DFT results

SrPbTe$_{2}$ [#166] by r2SCAN+rVV10 -> G-modulus 23 GPa, Young's modulus of elasticity 59 GPa
ZnGa$_{2}$SiP$_{4}$ [#121] by DFT-HSE06 -> atomic volume 19.7 A^3/atom
Co$_{3}$SbTe$_{2}$ (100) surface [#63] by DFT-r2SCAN -> surface formation energy 0.75 J m-2
PbV2O7 [P63/m] by r2SCAN+U -> G-modulus 21 GPa, Young's modulus of elasticity 50 GPa
Ba$_{7}$Sr$_{16}$CaFe$_{16}$N$_{32}$ [#1] by DFT-r2SCAN -> atomic volume 18.7 A^3/atom
Ni$_{2}$Ga$_{2}$Sb [#156] by DFT-r2SCAN -> incompressibility 117 GPa
K$_{4}$Li$_{3}$Tl$_{2}$Ga$_{3}$F$_{18}$ (103) surface [#71] by DFT-r2SCAN (remark: may be polar) -> surface formation energy 0.79 J m-2
Ca$_{2}$Ta$_{2}$O$_{7}$ (111) surface [#227] by DFT-r2SCAN (remark: may be polar) -> surface formation energy 2.23 J m-2